In2Ga2TeSeS2 (Cm) by DFT-LDA -> theoretical band gap 0.52 eV
orthorhombic Sc2RbCl7 (#65) by r²SCAN+D3(BJ) -> static dielectric constant κ 12.4
monoclinic Bi3Cs3Te2SSe3 (#8) by GGA-PBEsol -> Hill-averaged shear modulus G_H 16.74 GPa, E_Hill 42.63 GPa, ν_H 0.274, longitudinal sound speed in the polycrystalline material 2.946 km/s, shear sound speed (polycrystalline) 1.645 km/s
CdBeZn2S4 (P3m1) by HSE -> cell volume per atom 19.8 Å³/atom
orthorhombic AgScBaSe3 (#63) by r²SCAN -> cell volume per atom 25.6 Å³/atom
orthorhombic SnAlLa2 (#38) by MACE-MPA-0 (machine-learned potential) -> cell volume per atom 30.7 Å³/atom
trigonal PbCdTeO6 (#149) by BEEF-vdW (remark: without LO-TO splitting) -> top zone-centre optical mode 617 cm⁻¹
H2HgF4 (C2/m), at 3 GPa by GW (G₀W₀@HSE06) -> theoretical min. direct gap 6.357 eV